Simulation summary

DFT-HSE06 gives Ir on Si's site in 4H-SiC (space group P63mc) (4H polytype, charge 0, spin 1/2, on the hexagonal site of Si, about Cs symmetry, nucleus: Si with 4 C at 1.86 to 1.88 Å, 3.11 Å from the atom with the most spin, mean of 2 alike) (remark: the isotropic part lacks core polarization) a principal ²⁹Si hyperfine value (smallest in size) of -20.1 MHz, a principal ²⁹Si hyperfine value (middle in size) of -21.1 MHz and a principal ²⁹Si hyperfine value (largest in size) of -25.0 MHz.
DFT-HSE06 predicts that a gold substitutional complexed with a lithium interstitial in Si (silicon) (charge 0, spin 1, about C3v symmetry, nucleus: Si with 4 Si at 2.33 to 2.36 Å, 3.8 Å from the atom with the most spin, mean of 3 alike) (remark: the ground state is unsure; the isotropic part lacks core polarization) has a principal ²⁹Si hyperfine value (smallest in size) of -5.95 MHz, a principal ²⁹Si hyperfine value (middle in size) of -5.98 MHz and a principal ²⁹Si hyperfine value (largest in size) of -11.1 MHz.
DFT-HSE06 gives mercury on the silicon site in β-silicon nitride (charge +1, spin 3/2, about C1 symmetry, nucleus: Si with 4 N at 1.71 to 1.74 Å, 3.66 Å from the atom with the most spin) (remark: the ground state is unsure; the isotropic part lacks core polarization) a principal ²⁹Si hyperfine value (smallest in size) of 8.72 MHz, a principal ²⁹Si hyperfine value (middle in size) of 8.83 MHz and a principal ²⁹Si hyperfine value (largest in size) of 9.26 MHz.